crystal	symmetry	system	theory	result
WRuIr$_2$O$_8$ (tungsten ruthenium iridium oxide)	Cmm2, No. 35	+3% axial strain in the [100] direction	DFT (r2SCAN)	longest distance from Ru to its first shell of neighbours 2.048 Å
Ga$_5$N$_4$Sb	R3m, No. 160	-0.5% biaxial strain parallel to (0001)	r²SCAN+rVV10	lattice constant a 3.154 Å; lattice constant c 49.92 Å; density 6.099 g/cm³; mean distance to the nearest neighbour 2.019 Å; shortest distance from Sb to its first shell of neighbours 2.698 Å; longest distance from Sb to its first shell of neighbours 2.698 Å
TiWV$_2$C$_4$ (titanium tungsten vanadium carbide)	C2/m, No. 12	-	PET-OMat-S (machine-learned potential)	lowest optical phonon at the zone centre (negative if imaginary) 92.95 cm⁻¹
ScAsS$_2$	C2/c, No. 15	-	DFT (PBEsol)	volume 21.2 Å³ per atom